| Compound | Space group | System | Functional | WF [eV] |
|---|---|---|---|---|
| Ti4Fe | I4/m | (101) slab, 11.0 Å film | r2SCAN | 3.24 |
| Fe3Al2Ge | P63/mmc | (10-10) surface, 4.2 Å film | HSE06 | 4.22 |
| Ti3MoC3 | Cmcm | (001) slab, 8.6 Å film | BEEF-vdW | 4.39 |
| MgY5Sc4 | P4/mmm | (101) slab, 10.2 Å film | HSEsol | 3.26 |
| TaRu5Si4 | P4/mmm | (101) slab, 11.4 Å film | r2SCAN | 4.55 |
| TiVWMn | F-43m | (110) slab, 10.6 Å film | r2SCAN | 4.62 |
| Ta3Nb4Co6 | R-3m | (10-11) slab, 12.6 Å film | r2SCAN | 4.15 |
| Ta2Te3 | C2/m | freestanding sheet, 2 layers | HISS | 4.93 |
| RuCuAl2 | Fm-3m | (110) surface, 6.3 Å film | r2SCAN | 4.79 |
| Ba3Mg2 | P4/mmm | (110) slab, 9.1 Å film | r2SCAN | 2.46 |
| Sc3VRu4 | P4/mmm | (110) slab, 8.8 Å film | HSE06 | 4.12 |
| Nb2VSi2 | P4/mbm | (100) slab, 13.0 Å film | rev-vdW-DF2 | 4.47 |